Calculations on Cu2TlRbI4 (space group I222, no. 23) with r²SCAN+rVV10 yield a formation energy per atom of -0.6 eV atom⁻¹. With DFT (r2SCAN), we obtain for VTaGe (space group P4/nmm, no. 129) a formation energy per atom of -0.4 eV atom⁻¹. With DFT (r2SCAN), we obtain for Al3Cu2NiZr2Hf (space group Amm2, no. 38) a formation energy per atom of -0.6 eV atom⁻¹. With DFT (r2SCAN), we obtain for Ag2CuPt2O6 (space group C2/m) a formation energy per atom of -0.5 eV atom⁻¹. With r²SCAN+rVV10, we obtain for BiPt2BaSb (space group P2_1/m, no. 11) a formation energy per atom of -0.8 eV atom⁻¹. With DFT (r2SCAN), we obtain for Y6As5P (space group C2/m, no. 12) a formation energy per atom of -1.8 eV atom⁻¹. Calculations on PuRb4F10 (space group C2/m, no. 12) with r²SCAN+U yield a formation energy per atom of -3.0 eV atom⁻¹. With DFT (r2SCAN), we obtain for RuMgAs (space group P-62m, no. 189) a formation energy per atom of -0.4 eV atom⁻¹. With DFT (r2SCAN), we obtain for W2As3 (space group P21/m) a formation energy per atom of 0.0 eV atom⁻¹. Calculations on RhCu3Rb2F12 (space group R-3m, no. 166) with DFT (r2SCAN) yield a formation energy per atom of -2.1 eV atom⁻¹. Calculations on MoNb5Sb2 (space group P-4m2, no. 115) with DFT (r2SCAN) yield a formation energy per atom of -0.3 eV atom⁻¹. Calculations on Zn2CaK2Se4 (space group C2/m, no. 12) with r²SCAN+rVV10 yield a formation energy per atom of -1.4 eV atom⁻¹. Calculations on Mn2Fe3TiP6O24 (space group P1, no. 1) with r²SCAN+U yield a formation energy per atom of -2.4 eV atom⁻¹. Calculations on Y4CNS2 (space group P-3m1, no. 164) with DFT (r2SCAN) yield a formation energy per atom of -1.8 eV atom⁻¹. Calculations on Sc3ZnC (space group Imma) with DFT (r2SCAN) yield a formation energy per atom of -0.5 eV atom⁻¹. Calculations on ordered Rb1.5K0.5TlI3 (space group C2/m, no. 12) with r²SCAN+rVV10 yield a formation energy per atom of -1.4 eV atom⁻¹. With DFT (r2SCAN), we obtain for Nb2SnF11 (space group Ibam, no. 72) a formation energy per atom of -3.1 eV atom⁻¹. Calculations on TaOBr3 (tantalum oxide tribromide) (space group C2/m, no. 12) with r²SCAN+rVV10 yield a formation energy per atom of -1.6 eV atom⁻¹. With DFT (r2SCAN), we obtain for CrAlIn2S6 (space group C2/c, no. 15) a formation energy per atom of -0.9 eV atom⁻¹. With r²SCAN+rVV10, we obtain for ordered Ta5Se0.5S1.5 (space group P4mm, no. 99) a formation energy per atom of -0.6 eV atom⁻¹. With DFT (r2SCAN), we obtain for Pd7CaGe2 (space group I4/mmm, no. 139) a formation energy per atom of -0.5 eV atom⁻¹. With DFT (r2SCAN), we obtain for Na2B2S7 (space group C2/c, no. 15) a formation energy per atom of -0.7 eV atom⁻¹. Calculations on K2PtSe2O6 (space group C2/m, no. 12) with r²SCAN+rVV10 yield a formation energy per atom of -1.1 eV atom⁻¹. With DFT (r2SCAN), we obtain for KRb6CsO (space group P1, no. 1) a formation energy per atom of -0.4 eV atom⁻¹. With DFT (r2SCAN), we obtain for YRh2Au (space group P4/mmm) a formation energy per atom of -0.6 eV atom⁻¹. Calculations on PtZr2Mg (space group P4mm, no. 99) with DFT (r2SCAN) yield a formation energy per atom of -0.6 eV atom⁻¹. With r²SCAN+rVV10, we obtain for SnBa2CsS4 (space group Cmcm, no. 63) a formation energy per atom of -1.7 eV atom⁻¹. Calculations on CuPt4 (space group R-3m, no. 166) with DFT (r2SCAN) yield a formation energy per atom of -0.1 eV atom⁻¹. Calculations on NbMnO4 (space group C2/m, no. 12) with r²SCAN+U yield a formation energy per atom of -2.6 eV atom⁻¹. Calculations on CrEuTeO6 (space group P-31c, no. 163) with DFT (r2SCAN) yield a formation energy per atom of -2.2 eV atom⁻¹. With DFT (r2SCAN), we obtain for InAgSc (space group P-62m, no. 189) a formation energy per atom of -0.4 eV atom⁻¹. With DFT (r2SCAN), we obtain for Ta8Cr (space group I4/mmm) a formation energy per atom of 0.1 eV atom⁻¹.